Simulation summary

crystal & symmetry & theory & maximum static SHG coefficient for parallel polarizations [pm/V] & powder-averaged static SHG coefficient [pm/V] \\
\hline
BaSiTeO6 & P312 & r²SCAN, static, by perturbation theory & 2.87 & 1.984 \\
KAgGeF6 & P312 & r²SCAN, static, by perturbation theory & 0.15 & 0.1002 \\
Ga(IO$_3$)$_3$ (gallium iodate) & P6$_3$, hexagonal & r²SCAN, static, by perturbation theory & 12.37 & 10.323 \\
HgCsBr$_3$ & P3$_1$21, trigonal & r²SCAN, static, by perturbation theory & 0.04 & 0.03 \\
Bi$_2$O$_5$Te & Aem2, orthorhombic & r²SCAN, static, by perturbation theory & 6.26 & 3.83 \\
NaGe$_2$N$_3$ & Cmc2$_1$, orthorhombic & r²SCAN, static, by perturbation theory & 4.80 & 3.57 \\
BiErCl$_6$ & Amm2, orthorhombic & r²SCAN, static, by perturbation theory & 2.74 & 1.54 \\
melilite-type Be$_2$Sm$_2$GeO$_7$ & - & r²SCAN, static, by perturbation theory & 0.43 & 0.31 \\
orthorhombic MgSiN2 & Pna21 & r²SCAN, static, by perturbation theory & 1.54 & 0.996 \\
ZnCN2 & I-42d & r²SCAN, static, by perturbation theory & 0.08 & 0.06 \\
In$_2$Li$_2$GeS$_6$ & Cc, monoclinic & r²SCAN, static, by perturbation theory & 8.67 & 4.71 \\